Computed values

HfZrTiN3 [#156], uniaxial [0001] strain of -1%; PBE; cell length a: 3.178 Å; length of lattice vector c: 7.634 Å; volumetric mass density: 8.943 g/cm3; mean NN distance: 2.209 Å; shortest N–X distance (X in the first shell): 2.161 Å; longest N–X distance (X = first-shell neighbor): 2.306 Å
SnSeO5 [#62]; PBE; cell length a: 12.02 Å; lattice constant b: 5.609 Å; length of lattice vector c: 7.046 Å; volumetric mass density: 3.884 g/cm3; mean NN distance: 1.734 Å
Sc2O3 [R-3c], at 15 GPa; PBEsol; cell length a: 5.220 Å; length of lattice vector c: 13.62 Å; volumetric mass density: 4.276 g/cm3; mean NN distance: 2.009 Å; average Sc-site bond length (6 nearest neighbors): 2.072 Å [experiment: Sc2O3 (cubic, Ia-3) at ambient pressure: density 3.85 g/cm³]
In2NSb [#8], uniaxial [100] strain of -2.4%; PBEsol; cell length a: 12.88 Å; lattice constant b: 3.944 Å; length of lattice vector c: 7.328 Å; volumetric mass density: 6.612 g/cm3; mean NN distance: 2.323 Å; shortest N–X distance (X in the first shell): 2.149 Å